Calculated properties

- Ga4PAs3 [R3m], +1% biaxial strain in the (0001) plane: DFT-PBE strain normal to the (0001) plane -0.408 %
- ZnIn5 [R32], +1% (0001) biaxial strain: DFT (r2SCAN) strain normal to the (0001) plane -0.853 %
- ordered MoS0.25Se1.75 [P3m1], -0.8% (0001) biaxial strain: PBE+D3(BJ) strain normal to the (0001) plane 0.325 %
- GeSb2S2Te2 [R3m], +1% (0001) biaxial strain: rVV10 strain normal to the (0001) plane -1.086 %
- NiTiCl6 [R3], -1.5% (0001) biaxial strain: rev-vdW-DF2 strain normal to the (0001) plane 0.611 %
- IrTe2 [P-3m1], +1% (0001) biaxial strain: PBE+D3(BJ) strain normal to the (0001) plane -0.999 %
- Bi2FeAlO6 [R3], +2% (0001) biaxial strain: DFT (r2SCAN) (remark: not the ground state) strain normal to the (0001) plane -0.873 %
- Cd2SeTe [P3m1], +3% biaxial strain in the (0001) plane: DFT-PBEsol strain normal to the (0001) plane -2.502 %
- CaCd2As2 [P-3m1], +3% (0001) biaxial strain: DFT-PBE strain normal to the (0001) plane -2.034 %
- WMoSe3Te [P3m1], +0.8% (0001) biaxial strain: rev-vdW-DF2 strain normal to the (0001) plane -0.370 %
- 1T-PtSSe, +1.6% (0001) biaxial strain: PBE+D3(BJ) strain normal to the (0001) plane -2.157 %
- 4H-ZnS [P63mc], -3% biaxial strain in the (0001) plane: DFT-PBE strain normal to the (0001) plane 1.785 %
- RbAuC2N2 [R-3], -0.8% (0001) biaxial strain: DFT-PBE strain normal to the (0001) plane 0.583 %
- LaN3O6 [R3m], -2.4% (0001) biaxial strain: DFT-PBEsol strain normal to the (0001) plane 2.036 %
- InAlN2 [P3m1], +1.5% biaxial strain in the (0001) plane: DFT-PBEsol strain normal to the (0001) plane -1.007 %
- HfSSe [P3m1], -1% (0001) biaxial strain: PBE+D3(BJ) strain normal to the (0001) plane 0.373 %
- HfTi2W3N6 [P3m1], +1% biaxial strain in the (0001) plane: DFT (r2SCAN) strain normal to the (0001) plane -0.559 %
- Ru4Pt [P-3m1], -1% (0001) biaxial strain: DFT (r2SCAN) strain normal to the (0001) plane 0.770 %
- ZrMoN2 [P-3m1], -1.5% biaxial strain in the (0001) plane: DFT-PBE strain normal to the (0001) plane 0.744 %
- ZrNb3C4 [R-3m], +1.5% (0001) biaxial strain: DFT-PBE strain normal to the (0001) plane -0.964 %
- VNiF [R3m], -2.25% (0001) biaxial strain: DFT-PBE strain normal to the (0001) plane 1.271 %
- ordered Sn0.25Ge0.75Br2 [P-6m2], -4.5% (0001) biaxial strain: rev-vdW-DF2 strain normal to the (0001) plane 1.027 %
- PdIr [R-3m], +1.2% (0001) biaxial strain: DFT-PBEsol strain normal to the (0001) plane -0.809 %
- ordered In1.5Ga0.5O3 [R3], -2.4% (0001) biaxial strain: DFT-PBEsol strain normal to the (0001) plane 2.475 %